Within LDA, As$_{2}$SeSCl$_{2}$ [Pm] is found to have a maximum phonon frequency at Γ (simulation cell) of 326.3 cm⁻¹.
TiAgIn [F-43m] was studied in PBEsol, where its maximum phonon frequency at Γ (simulation cell) equals 223.3 cm⁻¹.